Q: What does ωB97M(2) with measured sublimation enthalpies and rev-vdW-DF2's formation energy of the solid give for the reaction 5 Ti(CH3)2Cp2(g) + 9 SiH2Cl2(g) → Ti5Si3(s) + 10 CpH(g) + 6 SiHCl3(g) + 10/3 CH3CH2CH3(g) + 8/3 H2(g) (remark: the same calculation in ωB97M-V missed its lab check)?
A: The ΔH_298K for the reaction is 0.30 eV.